Crystal, Space group, System, Theory, N(E) within ~0.2 eV of EF [states/eV per atom]
PtRh4(100) surface, I4/m, d_slab = 9.0 Å, DFT-LDA, 1.599
Ga2In3Te5(001) surface, I4/mmm, d_slab = 15.0 Å, DFT (PBEsol), 0.449
CoGe2RuY(100) surface, I-4m2, d_slab = 10.1 Å, DFT (PBEsol), 0.766
Sc6Te3SeS2, C2/m, "(010) surface, 11.6 Å film", r2SCAN+SOC, 0.545